| formula | space group | theory | computed functional's gap in the α-NaFeO2-type form [eV] |
|---|---|---|---|
| CuZnTe<sub>2</sub> | I-42d | the relaxation of a second structure type (r2SCAN+rVV10) | 0.00 |